Relaxed structures from a DFT study of the gas-phase abstraction Co(tmeda)Cl2 + O → Co(CH3N(CH2)CH2CH2N(CH3)CH3)Cl2 + OH; tmeda: tetramethylethylenediamine

They can include metastable forms and fragments. Learned potentials proposed many of the starting structures.

The products' complex (6 C, 2 Cl, 1 Co, 16 H, 2 N and 1 O atoms, quartet), relaxed in ωB97X-D3(BJ):
28
pbc="F F F"
Co -1.974 0.269 0.658
C 0.17 -0.173 2.605
H -0.573 0.257 3.288
H -0.055 -1.241 2.476
H 1.185 -0.056 3.03
N 0.062 0.503 1.299
C 0.248 1.954 1.467
H 1.248 2.179 1.883
H -0.53 2.328 2.146
H 0.119 2.461 0.502
C 1.064 -0.064 0.382
H 2.076 0.23 0.723
H 0.993 -1.157 0.474
C 0.871 0.34 -1.091
H 1.819 0.679 -1.534
H 0.121 1.139 -1.184
N 0.395 -0.794 -1.907
C 1.348 -1.871 -2.158
H 2.263 -1.452 -2.599
H 0.906 -2.601 -2.847
H 1.597 -2.38 -1.215
C -0.863 -0.921 -2.172
H -1.186 -1.792 -2.744
H -1.526 -0.06 -1.963
H -2.808 1.856 -1.019
Cl -1.862 -1.951 -0.057
Cl -3.134 0.927 2.445
O -1.974 1.395 -0.888

The reactants' complex (6 C, 2 Cl, 1 Co, 16 H, 2 N and 1 O atoms, quartet), relaxed in ωB97X-D3(BJ):
28
pbc="F F F"
Co 0.902 0.585 1.178
C 2.146 -1.782 -0.189
H 2.057 -2.692 -0.807
H 2.58 -2.05 0.785
H 2.798 -1.053 -0.679
N 0.808 -1.19 0.033
C -0.053 -2.261 0.585
H 0.415 -2.673 1.485
H -0.175 -3.056 -0.172
H -1.031 -1.873 0.883
C 0.246 -0.705 -1.251
H 0.058 -1.558 -1.929
H 0.997 -0.05 -1.711
C -1.039 0.063 -0.993
H -1.449 0.451 -1.941
H -1.801 -0.6 -0.565
N -0.79 1.168 -0.042
C -0.465 2.412 -0.764
H -0.156 3.177 -0.041
H 0.374 2.239 -1.447
H -1.347 2.765 -1.328
C -1.949 1.395 0.837
H -2.842 1.667 0.246
H -2.149 0.491 1.427
H -1.711 2.207 1.535
Cl 2.563 1.366 -0.125
Cl 0.083 -0.421 2.98
O 0.93 1.977 2.008

The products' complex (6 C, 2 Cl, 1 Co, 16 H, 2 N and 1 O atoms, quartet), relaxed in ωB97X-D3(BJ):
28
pbc="F F F"
Co 0.452 0.9 0.83
C -0.042 1.642 -0.944
H 0.708 2.733 2.507
H -0.135 2.728 -0.9
H 0.552 1.22 -1.755
N -1.116 0.91 -0.47
C -2.296 1.618 0.038
H -1.981 2.582 0.456
H -3.019 1.776 -0.78
H -2.743 1.025 0.846
C -1.378 -0.459 -0.936
H -1.963 -0.944 -0.141
H -1.996 -0.432 -1.851
C -0.087 -1.221 -1.193
H 0.427 -0.803 -2.07
H -0.33 -2.269 -1.445
N 0.817 -1.139 -0.037
C 0.487 -2.168 0.961
H 0.672 -3.18 0.55
H 1.101 -2.013 1.856
H -0.559 -2.074 1.273
C 2.214 -1.296 -0.462
H 2.867 -1.227 0.417
H 2.493 -0.482 -1.144
H 2.373 -2.271 -0.962
Cl -0.734 0.304 2.681
Cl 2.618 1.614 1.116
O 0.598 2.924 1.557

The reactants' complex (6 C, 2 Cl, 1 Co, 16 H, 2 N and 1 O atoms, quartet), relaxed in ωB97X-D3(BJ):
28
pbc="F F F"
Co 0.66 0.613 1.276
C 0.576 -2.34 0.79
H 0.751 -3.24 0.173
H 1.247 -2.34 1.658
H -0.454 -2.336 1.162
N 0.829 -1.125 -0.009
C 2.189 -1.181 -0.572
H 2.296 -2.048 -1.249
H 2.402 -0.252 -1.116
H 2.907 -1.261 0.254
C -0.189 -0.966 -1.066
H 0.277 -0.469 -1.927
H -0.545 -1.949 -1.421
C -1.359 -0.143 -0.55
H -1.855 -0.664 0.28
H -2.099 0.021 -1.354
N -0.884 1.156 -0.022
C -1.997 1.872 0.637
H -2.428 1.242 1.421
H -2.766 2.135 -0.111
H -1.608 2.79 1.097
C -0.384 2.018 -1.114
H -0.075 2.982 -0.694
H -1.181 2.181 -1.86
H 0.49 1.574 -1.6
Cl 2.349 0.106 2.59
Cl -0.8 -0.1 2.773
O 1.649 1.723 0.553
